DFT results

| compound | space group | case | functional | remark | result |
|---|---|---|---|---|---|
| ordered Ga0.875Al0.125As | F-43m | O at an interstitial site (O_{i}), ordered compound, μ_i set to the pure elements | r²SCAN with HSE06 band edges | a lower state may be missing; not checked against measurements | energy of defect formation with the Fermi level at the gap centre -1.57 eV; energetically most favorable charge state, Fermi level halfway between VBM and CBM 0.00 e |
| HfO2 | P42/nmc | Li on Hf's site, with the pure elements as reservoirs | HSE | not converged with the cell's size; a hybrid suits this metal reservoir poorly; not checked against measurements | energy of defect formation with the Fermi level at the gap centre 5.63 eV; energetically most favorable charge state, Fermi level halfway between VBM and CBM -3 e; defect formation energy of the +2 charge state for E_F at the valence band edge 7.45 eV; defect formation energy of the +1 charge state for E_F at the valence band edge 8.37 eV; defect formation energy of the -1 charge state for E_F at the valence band edge 11.64 eV; defect formation energy of the -3 charge state for E_F at the valence band edge 15.13 eV |
| ordered Mg0.75Cd0.25Te | P-43m | Au at an interstitial site (Au_{i}), ordered compound, μ_i set to the pure elements | r²SCAN+rVV10 with HSE06 band edges | a lower state may be missing; not checked against measurements | energy of defect formation with the Fermi level at the gap centre 1.16 eV; energetically most favorable charge state, Fermi level halfway between VBM and CBM 1 e |
| ceria (CeO2) | - | Ag at an interstitial site (Ag_{i}), each chemical potential set to the energy per atom of the pure element | r²SCAN with HSE06 band edges | a lower state may be missing; not checked against measurements | energy of defect formation with the Fermi level at the gap centre 2.83 eV; energetically most favorable charge state, Fermi level halfway between VBM and CBM 1 e |